{"compound": "In2CoNiSn2", "space_group": "R3m", "system": "+1.6% biaxial strain in the (11-20) plane", "method": "DFT (r2SCAN)", "lattice constant a [Å]": 4.387, "lattice constant c [Å]": 21.68, "density [g/cm³]": 8.189, "mean distance to the nearest neighbour [Å]": 2.662, "shortest distance from Ni to its first shell of neighbours [Å]": 2.670, "longest distance from Ni to its first shell of neighbours [Å]": 2.733}
{"compound": "triclinic C2Ca", "space_group": "P-1, No. 2", "expt.": "C2Ca (tetragonal, I4/mmm): density = 2.22 g/cm³ (298 K)", "method": "DFT (PBEsol)", "lattice constant a [Å]": 3.833, "lattice constant b [Å]": 3.842, "lattice constant c [Å]": 3.949, "density [g/cm³]": 2.291, "mean distance to the nearest neighbour [Å]": 1.691}
{"compound": "rhombohedral Ag2Br6W", "space_group": "R-3, No. 148", "method": "r2SCAN+rVV10", "lattice constant a [Å]": 6.905, "lattice constant c [Å]": 17.47, "density [g/cm³]": 6.072, "mean distance to the nearest neighbour [Å]": 2.571, "shortest distance from Br to its first shell of neighbours [Å]": 2.521, "longest distance from Br to its first shell of neighbours [Å]": 3.035}
{"compound": "B2NP", "space_group": "P3m1", "method": "r2SCAN+rVV10", "lattice constant a [Å]": 2.817, "lattice constant c [Å]": 19.22, "density [g/cm³]": 2.512, "mean distance to the nearest neighbour [Å]": 1.695}
{"compound": "Sn3SeTe2", "space_group": "C2/c", "method": "DFT (r2SCAN)", "lattice constant a [Å]": 7.633, "lattice constant b [Å]": 13.34, "lattice constant c [Å]": 7.672, "density [g/cm³]": 6.230, "mean distance to the nearest neighbour [Å]": 3.055, "β of the conventional cell [°]": 109.6}
{"compound": "trigonal HfSe6TiZr", "space_group": "P312, No. 149", "system": "+0.5% equibiaxial strain in (0001)", "method": "HSE06+D3", "lattice constant a [Å]": 6.414, "lattice constant c [Å]": 6.257, "density [g/cm³]": 5.896, "mean distance to the nearest neighbour [Å]": 2.592, "shortest distance from Zr to its first shell of neighbours [Å]": 2.675, "longest distance from Zr to its first shell of neighbours [Å]": 2.675}
{"compound": "monoclinic Ca2N3Nb", "space_group": "C2/c, No. 15", "system": "-2% equibiaxial strain in (010)", "method": "DFT (r2SCAN)", "lattice constant a [Å]": 5.794, "lattice constant b [Å]": 10.79, "lattice constant c [Å]": 11.79, "density [g/cm³]": 3.887, "mean distance to the nearest neighbour [Å]": 2.065, "shortest distance from Nb to its first shell of neighbours [Å]": 1.868}
{"compound": "trigonal ordered CdSe0.5Te0.5", "space_group": "P3m1, No. 156", "system": "+2% equibiaxial strain in (11-20)", "method": "hybrid DFT (HSE06)", "lattice constant a [Å]": 4.539, "lattice constant c [Å]": 29.97, "density [g/cm³]": 5.466, "mean distance to the nearest neighbour [Å]": 2.735, "shortest distance from Se to its first shell of neighbours [Å]": 2.688, "longest distance from Se to its first shell of neighbours [Å]": 2.744}